Simulation summary

DFT (r2SCAN) run on amorphous InGaZnO4 of low density (5.53 g/cm³), Zn atom (bonded to 4 O; 3.42 Å from the defect) at an O vacancy holding one H (charge +1; as H on metal; the missing O was bonded to 3 Ga and 1 Zn; nearest metals Ga at 2.1 Å, Zn at 2.2 Å, Ga at 2.4 Å, Ga at 2.5 Å and Ga at 3.1 Å) (remark: not checked against measurements; a learned potential made the glass; the structure isn't a minimum in HSE06; without the cell's charged background, about 0.2 eV higher per unit of positive charge; with the core hole its sign may differ) finished: initial-state Zn 1s core-level binding energy shift relative to the Zn average in the defect-free film = 0.01 eV, defect-induced initial-state shift in the Zn 1s binding energy of the same atom = -0.06 eV